Simulation summary

- NbTa2TiO8 (P-1): MACE-MPA-0 (machine-learned potential) elastic Debye temperature θ_D 468.0 K
- ordered Si0.5Ge0.5 (Pmma), (001) face, H-capped slab of thickness 22.4 Å: HSE06@PBE calculated smallest direct gap 1.284 eV
- Mo3CrN4 (P-3m1), (10-10) face, 7.4 Å thick film: PBE (remark: doubtful) average nearest-neighbour interatomic distance 2.064 Å, film thickness (nucleus to nucleus) 6.339 Å, shortest nearest-neighbor distance 1.929 Å
- Te (tellurium), slab model of the (100) surface, ~11 Å thick: WC vacuum work function 4.6 eV
- RuCo3Al4 (P4/mmm), neutral Co antisite on the Al site (Co_Al) (8-fold site), 32-atom cell, μ_i = μ_i(pure element): PBEsol ΔE_f 2.0 eV
- L12 NbZn3 (Pm-3m), (111) face, 9.1 Å thick film: PBEsol (remark: doubtful: it includes the strain energy of another functional's geometry) surface energy γ 2.1 J m-2
- HfCuGe (I4/mmm), (001) face, 6.7 Å thick film: LDA (remark: doubtful: it includes the strain energy of another functional's geometry) surface energy γ 2.0 J m-2
- orthorhombic germanium selenide, two-dimensional crystal, layer count 1: LDA cleaving energy 0.4 J m-2